Computed values

r²SCAN+rVV10 run on Ru5Rh7 (P2/m), neutral missing Rh atom (next to 10 Rh and 2 Ru), 24-atom supercell, Ru-rich conditions finished: E_form = 2.32 eV
HSE12s run on NiTi (P21/m), (001) surface, 18.6 Å film finished: mean density of states in a window of roughly ±0.2 eV centred on EF = 0.392 states/eV per atom
HSE03 run on Zr3Pd5 (P4/mmm) finished: mean density of states in a window of roughly ±0.4 eV centred on EF = 0.471 states/eV per atom
MACE-MPA-0 (machine-learned potential) run on WTiC2 (P31m) finished: min. optical phonon freq. at Γ (imag. as negative) = 83.51 cm^-1
HSEsol run on Sc5Co (C2/m), (100) surface, 20.3 Å film (remark: doubtful: it includes the strain energy of another functional's geometry) finished: surface energy σ = 1.24 J/m²
HLE16 run on Cs2Pt2NiSe4 (Fmmm) (remark: doubtful) finished: direction-averaged hole mass mh (harmonic mean) = 3.013 m_e
rVV10 run on CrSeBr (Pmmn) finished: min. optical phonon freq. at Γ (imag. as negative) = 71.75 cm^-1
PET-OMAD-S (machine-learned potential) run on B5N4P (I-4) finished: volume per atom = 7.0 Å³/atom
rVV10 run on Ag2TcI6 (R-3), ultrathin sheet, number of layers: 1 finished: cleavage energy Ecl = 0.39 J/m²
r2SCAN run on YZrSe3 (P-1), neutral missing Zr atom, 30 atoms per supercell finished: mean density of states in a window of roughly ±0.4 eV centred on EF = 0.267 states/eV per atom
HSE06 run on NbRu3Ge2 (P4/mmm), (110) surface, 6.3 Å film (remark: doubtful: it includes the strain energy of another functional's geometry) finished: surface energy σ = 1.71 J/m²
r²SCAN+D3(BJ) run on BaAgF6 (C2/m), (010) surface, 3.8 Å film finished: work function = 7.74 eV
HSE06@PBE run on Cd6S5Te (C2), (100) slab, d_slab = 6.3 Å finished: IP = 6.14 eV
PBEsol run on RhIn4 (P2/m), neutral In antisite on the Rh site, 30 atoms per supercell finished: mean density of states in a window of roughly ±0.4 eV centred on EF = 0.479 states/eV per atom
SCAN+rVV10 run on SrMg2O3 (Immm), (100) surface, 10.0 Å film (remark: doubtful: it includes the strain energy of another functional's geometry) finished: surface energy σ = 1.65 J/m²
LDA run on Ti4GaSiC2 (P-6m2), neutral Si-on-C antisite, 32-atom cell, from the pure elements (remark: doubtful: it includes the strain energy of another functional's geometry) finished: E_form = 3.24 eV
r2SCAN run on Hf2Sb (Fmmm) finished: mean density of states in a window of roughly ±0.4 eV centred on EF = 0.593 states/eV per atom
MACE-MPA-0 (machine-learned potential) run on YPt2Ge (Pnma) finished: ΔHf = -1.03 eV atom⁻¹
r2SCAN run on B2Al8P2Sb7As (Pm) finished: ⟨dNN⟩ for Sb = 2.471 Å, ⟨dNN⟩ for As = 2.444 Å
HSE12s run on ScZrBi, (001)-oriented film, ca. 8 Å thick, in the ordered crystal's own setting finished: calculated E_gap = 0.00 eV
PET-OMAD-S (machine-learned potential) run on Ba2Au6Ge3 (P-62m) finished: min. optical phonon freq. at Γ (imag. as negative) = 37.75 cm^-1
MACE-MPA-0 (machine-learned potential) run on Os2AlInO8 (P-1) finished: K0 = 187 GPa
r²SCAN+SOC run on CaPdIn5 (P4/mmm), neutral missing Ca atom, 28-atom simulation cell, with respect to the elemental phases (remark: doubtful: it includes the strain energy of another functional's geometry) finished: E_form = 1.99 eV
HSE06 run on Na2Pb2S3 (C2/m) finished: volume per atom = 28.9 Å³/atom
PBEsol run on Bi2O2ClBr, sheet, under -2% of biaxial strain in its plane finished: cell parameter a = 3.794 Å, vertical height h between the lowest and highest atoms = 5.600 Å
N12 run on NbVCo2Ge2 (Pm), neutral Nb-on-V antisite (site 2 of 4), 48-atom cell, from the pure elements (remark: doubtful: it includes the strain energy of another functional's geometry) finished: E_form = -0.45 eV
PBEsol run on CrB-type VB, (100) slab, d_slab = 4.5 Å finished: work function = 4.19 eV
r2SCAN run on Sc2In3Ga3N8 (P3m1), neutral missing In atom (site 1 of 3), 48-atom simulation cell, with respect to the elemental phases finished: E_form = 6.31 eV
HISS run on Hf2VS4Te2 (C2/m) finished: calculated E_gap = 0.00 eV
r2SCAN run on Mo8C3P (P422) (remark: doubtful: the cell and its end members may not have kept one structure) finished: enthalpy of mixing ΔH_mix from the I4/mcm end members Mo2P and Mo2C = 51.96 meV/atom
r²SCAN+D3(BJ) run on InGa7Se6S2 (P3m1) finished: cell parameter a = 3.743 Å, cell length c = 32.11 Å
HISS run on CsCrSe2 (R-3m), (11-20) slab, d_slab = 7.7 Å finished: largest on-site spin moment = 3.345 μB